Formula	Symmetry	Case	Functional	Site-averaged Bi 4f7/2 BE (initial-state approximation) [eV]	Range of initial-state Bi 4f7/2 binding energies across sites [eV]
Na<sub>3</sub>Bi<sub>3</sub>Se<sub>4</sub>S<sub>2</sub>	P-3m1, No. 164	element: Bi	r2SCAN, initial state alone	156.97	0.34